DFT results

| formula | symmetry | theory | remark | formation energy [eV atom⁻¹] |
|---|---|---|---|---|
| Ge2VSbS5 | P3m1 | PET-OMat-S (machine-learned potential) | doubtful: it includes the strain energy of another functional's geometry | -0.33 |